DFT results

Within r2SCAN, monoclinic Li2Ta5NbO16 (space group #7) is found to have a mean Nb–neighbor distance (5 nearest neighbors) of 1.956 angstrom and a mean Ta–neighbor distance (5 nearest neighbors) of 1.963 angstrom.
triclinic Ru4TaNb3C6 (space group #1) was studied in r2SCAN, where its mean Nb–neighbor distance (5 nearest neighbors) equals 2.236 angstrom.
TiTa2Nb2C4 (space group Cm) was studied in r2SCAN, where its mean Nb–neighbor distance (5 nearest neighbors) equals 2.213 angstrom and its mean Ta–neighbor distance (5 nearest neighbors) equals 2.205 angstrom.